Task: estimate the PET-OMat-S (machine-learned potential) result for TaRhZn2 (P4mm).
Answer: average volume per atom 15.3 A^3/atom

Q: What does DFT-PBEsol give for Y2Fe4SnSi3 (Amm2) (remark: doubtful: it relaxed to a cell whose proportions differ from the given one's by over 8%)?
A: The polycrystalline longitudinal sound velocity is 5.769 km/s, the transverse elastic wave velocity in the polycrystal is 2.912 km/s and the Debye temperature derived from elastic moduli is 389.5 K.

Task: estimate the optB88-vdW result for Ti2TaMoC4 (P2/m).
Answer: electronic DOS in a window of about ±0.2 eV centered on the Fermi energy 0.381 states/eV per atom

Task: estimate the vdW-DF result for Mg2NbPd3 (P4/mmm).
Answer: E_f -0.59 eV atom⁻¹

Q: What does PET-OMat-S (machine-learned potential) give for InSnBi (F-43m)?
A: The lowest ω_opt(Γ) (< 0 if imaginary) is 63.78 cm⁻¹.

Q: What does r2SCAN+D3(BJ) give for SnPt2S4Se2 (P3m1) (uniaxial strain ε = +3% along [1-100])?
A: The E_strained − E_unstrained is 8.232 meV per atom and the uniaxial stress (+ tensile, − compressive) is 4.263 GPa.

Task: estimate the DFT-PBEsol result for Cd2SnSiP4 (I-4).
Answer: calculated VBM–CBM gap 1.15 eV

Q: What does mBEEF give for Zn4SSe2Te (Pmm2) (remark: doubtful: it includes the strain energy of another functional's geometry)?
A: The E_f is -0.69 eV atom⁻¹.